| Compound | Symmetry | System | Functional | Remark | Result |
|---|---|---|---|---|---|
| Ba₃O₄Pt | I4/mmm | - | RS-DDH | - | computed direct gap E_g,dir 3.382 eV |
| Br₅GaRb₄ | I4 | in the K₄GaBr₅ lattice | r²SCAN | without LO-TO splitting | maximum zone-center phonon frequency (no LO-TO splitting) 136 cm-1 |
| Al₃As₂InN₂ | Cm | - | MACE-MPA-0 (machine-learned potential) | - | incompressibility 84 GPa |
| TiGeSi2O8 | Immm | +1.6% biaxial strain in the (001) plane | r²SCAN | - | volume per atom 9 Å3/atom |
| FH₂MgRb | P4/mmm | under uniaxial strain of +2.25% in the [110] direction | GGA-PBEsol | - | low-frequency dielectric constant 9 |
| Al₄Rh₃Ru | P4/mmm | - | OFR2 | - | N(E) within ~0.2 eV of E_F 0.222 states/eV per atom |
| Cd₂Mg₃O₅ | I4/mmm | - | DFT-LDA | doubtful: it includes the strain energy of another functional's geometry | E_form -2.5 eV atom⁻¹ |
| SSc₄Se₃ | Pm3̄m | - | PET-OMAD-S (machine-learned potential) | without LO-TO splitting | maximum zone-center phonon frequency (no LO-TO splitting) 268 cm-1 |